Simulation summary

formula & method & shortest distance across the interface [Å] & interface dipole [eV] \\
\hline
fcc silver(110)/cubic rubidium hexachloroplatinate (110) & r2SCAN+rVV10 & 2.62 & -1.01 \\